First-principles data

1. PtSi₃P₂ (014) surface (#1), outermost layer Si₀.₅P₀.₅ (out of PtSi₃P₂), subsurface PtSi₃P₂, from the bulk band edges: HSE06 ionization energy 5.71 eV
2. Bi₂ZnF₁₂ (011) surface (#2), outermost layer F, subsurface F and F, from the bulk band edges: HSE06 ionization energy 12.45 eV
3. NaAuS₄O₁₄ (001) surface (#14), outermost layer O, subsurface O, S, O, O and O, from the bulk band edges: HSE06 ionization energy 10.24 eV
4. LaSc(PO4)2 (P-3m1), (01-12) surface, ending in 2 O over O, from the bulk band edges: r2SCAN ionization energy 7.99 eV
5. Zr₂Pd₂GaBi (001) surface (#122), outermost layer Zr, subsurface GaBi, from the bulk band edges: r2SCAN ionization energy 4.16 eV
6. InSb₂S₄Cl (001) surface (#12), outermost layer S, subsurface In, from the bulk band edges: r2SCAN+rVV10 ionization energy 6.32 eV
7. chalcopyrite InAlAs₂ (110) surface, outermost layer As, subsurface InAl, from the bulk band edges: HSE06 ionization energy 5.53 eV
8. Mg₄Te₃Se (100) surface (#115), outermost layer Mg₂TeSe, subsurface Mg₂Te₂, from the bulk band edges: r2SCAN+rVV10 ionization energy 6.00 eV
9. Bi₃ScS₆ (112̄0) surface (#148), outermost layer Bi, subsurface S, from the bulk band edges: HSE06 ionization energy 5.84 eV
10. Na₂CuAs (310) surface (#63), outermost layer As, subsurface Na, from the bulk band edges: r2SCAN ionization energy 3.53 eV
11. MgGe(PO₄)₂ (112̄) surface (#12), outermost layer 2 O, subsurface PO₂, from the bulk band edges: HSE06 ionization energy 9.11 eV
12. Sr₂GeSe₂S₂ (010) surface (#40), outermost layer S, subsurface 2 Se, Ge, Sr, S and 2 Sr, from the bulk band edges: r2SCAN+rVV10 ionization energy 8.06 eV
13. praseodymium aluminium borate (001) surface (#15), outermost layer O, subsurface O and Al, from the bulk band edges: HSE06 (remark: 4f levels left out) ionization energy 8.66 eV
14. Sr₂Cu₃O₄Cl₂ (103) surface (#139), outermost layer O₂Cl, subsurface Sr, from the bulk band edges: HSE06 ionization energy 5.55 eV
15. Mg₂SnGeP₄ (101) surface (#82), outermost layer half a plane of P, subsurface Mg, P and Sn, from the bulk band edges: HSE06 ionization energy 5.21 eV
16. gadolinium digermanate (010) surface (#12), outermost layer Gd, subsurface 2 O, from the bulk band edges: HSE06 ionization energy 6.43 eV
17. BaMg₂Ti₂O₇ (100) surface (#44), outermost layer BaMg₂Ti₂O₇, subsurface BaMg₂Ti₂O₇, from the bulk band edges: r2SCAN ionization energy 5.05 eV
18. AgGaGeO₄ (110) surface (#82), outermost layer O, subsurface Ge, from the bulk band edges: r2SCAN ionization energy 7.41 eV
19. Zr(AsO4)F (C2/m), (001) surface, ending in O over As, from the bulk band edges: r2SCAN ionization energy 10.37 eV
20. perovskite scandium chromite (001) surface, outermost layer 2 O, subsurface O, from the bulk band edges: HSE06 ionization energy 6.44 eV
21. Ge5Si11 (Cm), (100) surface, ending in Ge2Si2 over GeSi3 and Ge2Si2, from the bulk band edges: HSE06 ionization energy 5.10 eV
22. anti-K2NiF4-type Ba₄As₂O (101) surface, outermost layer Ba, subsurface As, from the bulk band edges: HSE06 ionization energy 2.41 eV
23. CaSc2TiO6 (R3), (11-20) surface, ending in O over O and O, from the bulk band edges: r2SCAN ionization energy 6.85 eV
24. Ti₂Fe₂RhIrAl₂ (100) surface (#115), outermost layer TiFeIrAl, subsurface TiFeRhAl, from the bulk band edges: HSE06 ionization energy 4.77 eV
25. AuV2S4 (Imm2), (010) surface, ending in Au over 2 S, from the bulk band edges: r2SCAN ionization energy 4.77 eV
26. ScV₂O₆ (010) surface (#8), outermost layer ScV₂O₆, subsurface ScV₂O₆, from the bulk band edges: r2SCAN+U ionization energy 6.14 eV
27. vanadyl molybdate (101) surface (#85), outermost layer half a plane of O, subsurface O, half a plane of O and Mo, from the bulk band edges: HSE06 ionization energy 8.31 eV
28. Zn₅TeSe₄ (001) surface (#119), outermost layer half a plane of Zn, subsurface Se, Zn, Se, Zn and Te, from the bulk band edges: r2SCAN ionization energy 5.38 eV
29. CaSn₂N₂ (0001) surface (#166), outermost layer Sn, subsurface N, from the bulk band edges: HSE06 ionization energy 5.75 eV
30. SrRh₂O₄ (001) surface (#59), outermost layer half a plane of Rh, subsurface Sr, from the bulk band edges: HSE06 ionization energy 4.55 eV
31. C₂₀H₂₆CoF₈N₄O₁₀ (001) surface (#2), outermost layer F (out of CFH), subsurface F (out of FH₂), half a plane of H and C₂O₂, from the bulk band edges: HSE06 ionization energy 6.75 eV
32. wurtz-stannite AgCd₂GaSe₄ (010) surface, outermost layer Cd₂Se₂, subsurface GaSe, from the bulk band edges: r2SCAN+rVV10 ionization energy 5.97 eV